second transition state in the aqueous cleavage of the Ge-Si bond of Ge(SiH3)(OH)2-SiH3 (a cluster model of SiGe) by water (helped by ethylenediamine), 3 further explicit waters, etchant at 1 mol/L, associative path; at this point: Ge-Si breaks
functional: ωB97M-V/SMD//B3LYP-D4
Wiberg bond index (WBI) for the Ge-Si bond to the departing group: 0.21
IAO charge on the central Ge atom: 1.24 e
IAO charge on the leaving Si: -0.25 e

second transition state in the aqueous oxidation of the Ge-Si bond of GeH(OH)2-SiH3 (a cluster model of SiGe) by HO2⁻, 3 further explicit waters, etchant at 1 mol/L, multistep oxidation; at this point: Ge-O forms, Ge-Si breaks and O-O breaks
functional: ωB97M-V/SMD//B3LYP-D4
Wiberg bond index (WBI) for the Ge-Si bond to the departing group: 0.39
IAO charge on the central Ge atom: 0.75 e
IAO charge on the leaving Si: 0.84 e
WBI of the forming Ge–O bond: 0.18

transition state in the aqueous cleavage of the Ge-Si bond of Ge(SiH3)3-SiH3 (a cluster model of SiGe) by HF, 3 further explicit waters, etchant at 1 mol/L, direct path with no adduct; at this point: Ge-F forms, Ge-Si breaks and 4 H transfers
functional: ωB97M-V/SMD//B3LYP-D4
Wiberg bond index (WBI) for the Ge-Si bond to the departing group: 0.13
IAO charge on the central Ge atom: 0.28 e
IAO charge on the leaving Si: -0.16 e
WBI of the forming Ge–F bond: 0.48

third transition state in the aqueous oxidation of the Ge-Si bond of Ge(SiH3)(OH)2-SiH3 (a cluster model of SiGe) by H2O2, 6 further explicit waters, etchant at 1 mol/L, multistep oxidation; at this point: Ge-O forms, O-O breaks and 2 H transfers
functional: ωB97M-V/SMD//B3LYP-D4
Wiberg bond index (WBI) for the Ge-Si bond to the departing group: 0.21
IAO charge on the central Ge atom: 0.54 e
IAO charge on the leaving Si: 0.90 e
WBI of the forming Ge–O bond: 0.15

intermediate in the aqueous oxidation of the Ge-Si bond of GeH(SiH3)(OH)-SiH3 (a cluster model of SiGe) by peracetic acid, 3 further explicit waters, etchant at 1 mol/L, multistep oxidation; at this point: with the bond whole
functional: ωB97M-V/SMD//B3LYP-D4
Wiberg bond index (WBI) for the Ge-Si bond to the departing group: 0.87
IAO charge on the central Ge atom: 0.37 e
IAO charge on the leaving Si: 0.60 e

third transition state in the aqueous cleavage of the Ge-Si bond of Ge(OSiH3)3-SiH3 (a cluster model of SiGe under its native oxide) by HF2⁻, 3 further explicit waters, etchant at 1 mol/L, associative path; at this point: Ge-Si breaks and H transfer
functional: ωB97M-V/SMD//B3LYP-D4
Wiberg bond index (WBI) for the Ge-Si bond to the departing group: 0.19
IAO charge on the central Ge atom: 1.71 e
IAO charge on the leaving Si: -0.14 e

aqueous GeH-Si at a corner of a ten-atom cage cut from silicon and capped with H, as on a (111) face, with Si elsewhere, before any attack on the bond shown by the dash
functional: ωB97M-V/SMD//B3LYP-D4
Wiberg bond index (WBI) for the Ge-Si bond to the departing group: 0.99
IAO charge on the central Ge atom: -0.10 e
IAO charge on the leaving Si: 0.28 e
E(HOMO): -9.390 eV
E_LUMO (possibly a diffuse state): 0.417 eV